Calculated properties

Within rev-vdW-DF2, Al(CH3CH(CH2)CH3)(Me-amd) adsorbed on Al-terminated NiAl(100) (Me-amd: N,N'-dimethylacetamidinate) is found to have a shortest Al_ads–Al_surf distance of 2.59 Å, a closest N(ads)–Al(surf) contact of 1.98 Å, a closest C(ads)–Al(surf) contact of 2.12 Å, a d(Al–C) in the adsorbate of 2.00 Å, a d_max(C-C) within the adsorbate of 1.54 Å and a d(Al–N) in the adsorbate of 2.03 Å.

Within rev-vdW-DF2, Al(iPr-amd)(CH3) adsorbed on Al-terminated Ni2Al3(10-11) (iPr-amd: N,N'-diisopropylacetamidinate) is found to have a shortest Al_ads–Al_surf distance of 2.54 Å, a closest C(ads)–Al(surf) contact of 2.07 Å, a closest N(ads)–Al(surf) contact of 2.02 Å, a r_max(Al–C), adsorbate-internal bonds of 2.52 Å, a d_max(C-C) within the adsorbate of 1.53 Å and a d(Al–N) in the adsorbate of 1.98 Å.